DFT results

According to r2SCAN+rVV10, Cs2 Gd2 Sb2 Se9 in C2/m has a calculated density of 5.62 g/cm³, an energy above the lowest-energy combination of other phases of 0 meV/atom and a cohesive energy of 3.87 eV/atom. According to r2SCAN, Ba1 N2 Zr1 in P4/nmm has a calculated density of 5.83 g/cm³, an energy above the lowest-energy combination of other phases of -136 meV/atom and a cohesive energy of 5.86 eV/atom. According to r2SCAN, MgIn2GeN4 in I-42m has a calculated density of 5.84 g/cm³, an energy above the lowest-energy combination of other phases of 40 meV/atom and a cohesive energy of 4.06 eV/atom. At the r2SCAN level, C2 Nb1 Zr1 in R-3m shows a calculated density of 7.15 g/cm³, an energy above the lowest-energy combination of other phases of -3 meV/atom, a cohesive energy of 7.67 eV/atom and a DOS at the Fermi level of 0.31 per eV per atom. At the r2SCAN level, O19 Rb8 Ta6 in R-3 shows a calculated density of 4.86 g/cm³, an energy above the lowest-energy combination of other phases of 42 meV/atom and a cohesive energy of 5.98 eV/atom. According to r2SCAN, antiperovskite Mn3SnN in Pm-3m has a calculated density of 7.12 g/cm³, an energy above the lowest-energy combination of other phases of -7 meV/atom, a cohesive energy of 3.87 eV/atom and a DOS at the Fermi level of 0.43 per eV per atom. At the r2SCAN level, C15 Laves phase BaPd2 in Fd-3m shows a calculated density of 9.04 g/cm³, an energy above the lowest-energy combination of other phases of -73 meV/atom, a cohesive energy of 4.06 eV/atom and a DOS at the Fermi level of 0.19 per eV per atom. Measurements on SiSe2 (phase not stated) find a density of 3.665 g/cm³. At the r2SCAN+D4 level, silicon(IV) selenide in P21/c shows a calculated density of 3.83 g/cm³ and an energy above the lowest-energy combination of other phases of -288 meV/atom. At the HSE06 level, Cd15 O16 Sr1 in Im-3m shows a calculated density of 7.95 g/cm³ and an energy above the lowest-energy combination of other phases of 3 meV/atom. Experimentally, WP2 (Cmc21) has a density of 9.17 g/cm³ (MoP2 type). At the r2SCAN level, WP2 in Cmc21 shows a calculated density of 9.21 g/cm³, an energy above the lowest-energy combination of other phases of 15 meV/atom, a cohesive energy of 5.32 eV/atom and a DOS at the Fermi level of 0.18 per eV per atom. According to r2SCAN, N1 Tm2 in R-3m has a calculated density of 10.07 g/cm³, an energy above the lowest-energy combination of other phases of 106 meV/atom and a DOS at the Fermi level of 0.45 per eV per atom. At the r2SCAN level, Ba6Pt in Pnma shows a calculated density of 4.11 g/cm³, a cohesive energy of 2.89 eV/atom and a DOS at the Fermi level of 0.80 per eV per atom. According to r2SCAN+rVV10, Mn1 Se36 W17 in Amm2 has a calculated density of 8.97 g/cm³, an energy above the lowest-energy combination of other phases of 30 meV/atom and a cohesive energy of 5.10 eV/atom. According to r2SCAN, Ag1 In2 Li2 in R-3m has a calculated density of 6.25 g/cm³, an energy above the lowest-energy combination of other phases of 33 meV/atom, a cohesive energy of 2.45 eV/atom and a DOS at the Fermi level of 0.22 per eV per atom. According to r2SCAN+rVV10, In15 Pd1 S8 Se16 in P1 has a calculated density of 4.33 g/cm³, an energy above the lowest-energy combination of other phases of 129 meV/atom and a cohesive energy of 3.36 eV/atom. According to r2SCAN+U, Ca3 In1 O32 P8 V4 in Cm has a calculated density of 3.52 g/cm³ and an energy above the lowest-energy combination of other phases of 13 meV/atom.